Computed values

formula	symmetry	case	method	remark	result
protonolysis reaction MoF6(g) + PH3(g) → Mo(PH2)F5(g) + HF(g)	-	-	ωB97M-V//ωB97X-D3(BJ)	this method missed its lab check on transition metals' reaction enthalpies	reaction enthalpy at 298 K 82.8 kJ/mol; Gibbs energy of reaction at 100 °C and 1 bar 77.5 kJ/mol; Gibbs energy of reaction at 200 °C and 1 bar 75.9 kJ/mol; Gibbs energy of reaction at 300 °C and 1 bar 74.0 kJ/mol; Gibbs energy of reaction at 400 °C and 1 bar 72.0 kJ/mol
theta-Al2O3	-	vacancy–sulfur defect pair (V(O)–S(O)), in the most stable geometry along its diffusion pathway	PBEsol	a rival form or path lies close; not checked against measurements	lowest principal value of the elastic dipole (positive if it expands the crystal) (charge +2, Fermi level at the valence band top) 12.0 eV; middle principal value of the elastic dipole (positive if it expands the crystal) (charge +2, Fermi level at the valence band top) 18.0 eV; highest principal value of the elastic dipole (positive if it expands the crystal) (charge +2, Fermi level at the valence band top) 28.9 eV
amorphous indium-gallium oxide (2:1 In:Ga)	-	O atom (bonded to 3 In and 1 Ga; 2.55 Å from the defect) at interstitial H (charge +1; as a hydroxyl; nearest metals In at 2.5 Å, In at 2.5 Å, In at 2.8 Å, In at 3.0 Å and In at 3.1 Å)	HSE06 on r2SCAN geometries	such values missed their lab check; a learned potential made the glass	quadrupole coupling C_Q of ¹⁷O 3.40 MHz
β-Si3N4(0001) with 6.0 NH2 and 6.0 NH per nm²	-	reaction N-SiH(NMe2)2* + NH2 → N-SiH(NMe2)(NMeCH2)* + NH3 (hydrogen abstraction by a radical; following N-H* + SiH(NMe2)3 → N-SiH(NMe2)2* + HNMe2; the grafted Si is bonded to one NH of the surface), 1.50 nm² cell	HSE06-D3(BJ)//r2SCAN+rVV10 with a CCSD(T) cluster correction	not checked against measurements	reaction energy (from the separated reactants to the separated products) -0.69 eV; reaction energy (from the separated reactants to the adsorbed products, before desorption) -0.85 eV; desorption energy of the gaseous product 0.16 eV
4H-SiC	P63mc	Mg on Si's site next to S on C's site, 4H polytype, charge 0, C3v symmetry	PBEsol at r2SCAN's lattice	-	mean distance from Mg to 3 C neighbours (for the defect's Mg) 2.026 Å
hydrogen loss from adsorbed CH3CH(CH3)OH (CH3CH(CH3)OH* → CH3C(CH3)OH* + H*) on the Ru(0001) slab carrying 1.9 preadsorbed C5H4Me groups per nm²	-	supercell area of 1.59 nm²	harmonic transition-state theory on optB88-vdW//rev-vdW-DF2	the same calculation in rev-vdW-DF2 missed its lab check on clean surfaces' barriers; any barrier to entering the layer is left out; may be too fast, as any rise to the separated fragments isn't counted	log10 of the reaction probability per collision from the gas (300 °C, if the layer doesn't block it) -4.5
amorphous mixed oxide of indium, gallium and zinc in the atomic proportions 2:3:1	-	In atom (bonded to 5 O; 3.68 Å from the defect) at an O vacancy (charge +2; the missing O was bonded to 2 In, 1 Ga and 1 Zn; nearest metals In at 2.3 Å, In at 2.6 Å, Zn at 2.7 Å, Ga at 2.7 Å and In at 3.4 Å)	HSE06 on r2SCAN geometries	such values missed their lab check, which had only other elements; a learned potential made the glass	quadrupole coupling C_Q of ¹¹⁵In 107 MHz
reaction CH3OH* → CH3* + OH* on Rh(211) precovered with 1.7 hfac per nm²	-	1.78 nm² cell, hfac: hexafluoroacetylacetonate	optB88-vdW//rev-vdW-DF2	the same calculation in rev-vdW-DF2 missed its lab check on clean surfaces' barriers; the layer has a lower arrangement that the search missed; the search may have missed a lower arrangement of the layer	activation barrier from the adsorbed reactant 1.50 eV; reverse activation barrier from the separately adsorbed products 2.01 eV
Sr-substituted Zn0.67Mg0.33O in the zinc blende structure, with a Sr cation site fraction of 16.7%	-	cell and ions relaxed to zero stress, single Zn24Mg16Sr8O48 SQS cell	PBEsol	not checked against measurements	lattice constant a 4.695 Å
hydroxylated monoclinic HfO2(-111), with 2.3 terminal OH and 2.3 bridging OH per nm²	-	reaction OH* + MeOH → OMe* + H2O (surface group's replacement), cell area 1.31 nm²	r2SCAN+rVV10	not checked against measurements	adsorption energy before reaction (negative if bound) -1.48 eV; reaction energy (from the separated reactants to the separated products) -0.03 eV; reaction energy (from the separated reactants to the adsorbed products, before desorption) -1.19 eV; desorption energy of the gaseous product 1.16 eV
adsorbate-free Al(111)	-	band of the skeletal bend at N bonded to two Al and two C (mixed with the symmetric Al-N stretch of N bonded to two Al and two C; one mode per cell) at the reacting site before the step SiMe3* → SiMe2* + Me* (earlier: SiMe3(NMe2) dissociates at its bond to NMe2), 1.1 nm² surface cell	PBEsol	not checked against measurements	infrared intensity (per cell, field normal to the surface) 3.5 km/mol
near-interface Si dangling bond with three O neighbours in SiO2/Si(001) (model 3)	-	3.6 Å into the amorphous SiO2 from interface 2, total charge 0, reaction: Si-H + HCl → Si-Cl + H2	RPBE	one path at one site in one model; not checked against measurements	forward barrier 1.48 eV; reverse barrier 1.86 eV; reaction energy (final less initial state) -0.38 eV
adsorbate-free Mo(110)	-	band of the W-F stretch of F bonded to W (one mode per cell) at the reacting site after the step WF6 → WF5* + F*, 1.1 nm² surface cell	rev-vdW-DF2	such values missed their lab check in r2SCAN+rVV10; the product may have lower forms	harmonic wavenumber 594 cm-1
adsorbate-free Pd(111)	-	N atom (in C6H18N3Ti; bonded to 2 C and Ti, and to Pd of the surface; one of 2 alike) of the adsorbed product of the step Ti(NMe2)4 → Ti(NMe2)3* + NMe2*, adsorbed at an areal density of 0.95/nm²	r2SCAN ΔSCF on r2SCAN+rVV10 geometries	not checked against measurements; the product may have lower forms	core-level N 1s binding-energy shift (relative to N bonded to 2 C and Ti in gaseous Ti(NMe2)4, after adding the adsorbate-free surface's work function) 0.53 eV; initial-state part of the N 1s shift (relative to N bonded to 2 C and Ti in gaseous Ti(NMe2)4, after adding the adsorbate-free surface's work function) 2.94 eV; final-state (screening) part of the N 1s shift (relative to N bonded to 2 C and Ti in gaseous Ti(NMe2)4, after adding the adsorbate-free surface's work function) -2.41 eV
the reaction TiCp2* → Ti(Cp)* + (Cp)* on N/Ti-terminated TiN(100)	-	-	harmonic transition-state theory on optB88-vdW//rev-vdW-DF2	the same calculation in rev-vdW-DF2 missed its lab check on barriers; the saddle has no imaginary mode on a rigid slab; DFT didn't follow the whole path	log10 of the forward rate constant in s⁻¹ (200 °C) 9.0; log10 of the forward rate constant in s⁻¹ (300 °C) 9.9; log10 of the forward rate constant in s⁻¹ (400 °C) 10.5; log10 of the backward rate constant in s⁻¹ (300 °C, per site at unit coverages) 10.5
a shorted capacitor of polar (Pca21) Hf0.5Zr0.5O2 (001) on Ti-ended TiN(111) and under Mo(110)	-	8 cation planes thick, ordered alloy, rock-salt TiN and bcc Mo strained to fit the film, abrupt single-domain model, polarization counted from cubic fluorite, at the bottom electrode	LDA on r2SCAN+rVV10 geometries	the same calculation in r2SCAN+rVV10 missed its lab check; includes any change in the interface's bonding	change in the electron barrier on polarization switching (pointing away from the electrode minus toward it) 0.52 eV